Calculated properties

SnAgYSr (space group #216)
functional: r2SCAN
Sn 5p electron count per atom (filled states): 3.6
mean energy of the filled tin 5p states measured from the Fermi level: -2.21 eV

AuPdCs₂Br₆ (space group #139)
functional: r2SCAN+rVV10
absorption cross section per unit volume of a small sphere in water from 400 to 700 nm: 32 μm²/μm³
absorption cross section per unit volume of a small sphere in water from 700 to 1350 nm: 21 μm²/μm³

ZnTl₂Br₄ (space group #11)
functional: r2SCAN+rVV10
energy offset between the first and second valence bands: 0.04 eV

RuAl6 (space group Cmcm)
functional: r2SCAN
Ru 4d electron count per atom (filled states): 7.7
mean energy of the filled ruthenium 4d states measured from the Fermi level: -3.31 eV
Al 3p electron count per atom (filled states): 2.1
mean energy of the filled aluminum 3p states measured from the Fermi level: -4.48 eV

Al₃AgPd₂ (space group #123)
functional: r2SCAN
intensity reflection coefficient at 450 nm: 52 %
intensity reflection coefficient at 550 nm: 50 %
intensity reflection coefficient at 633 nm: 47 %
intensity reflection coefficient at 650 nm: 45 %

AgVS2 (space group C2/m)
functional: r2SCAN shifted to the HSE06 gap
refractive index n_b at 589 nm: 3.48
a-axis refractive index at 589 nm: 3.64
refractive index at 589 nm normal to the ab plane: 4.56

AgCuMg₂ (space group #123)
functional: r2SCAN
spectral width of the hyperbolic regime: 0.00 eV
average interband ε₂ between 800 and 2500 nm: 19

BaLaAgCl6 (space group P-31c)
functional: r2SCAN+rVV10
energy offset between the first and second valence bands: 0.00 eV